[r2SCAN+rVV10] chlorinated monoclinic HfO2(-111), with 2.3 terminal Cl and 6.9 bridging Cl per nm², tetrakis(tert-butoxo)hafnium adsorbed, 1.31 nm² cell (remark: not checked against measurements; includes the strain of a crowded layer): adsorption energy for molecular (undissociated) adsorption, negative if favourable = -0.97 eV